(100) copper(II) niobate surface (P-1), thickness t = 10.9 Å
functional: r²SCAN
remark: not the ground state
maximum local spin moment: 0.687 μ_B